We ran r²SCAN+rVV10 on Sn2 Te3 (R-3m, #166) and found that its formation enthalpy is -0.24 eV per atom.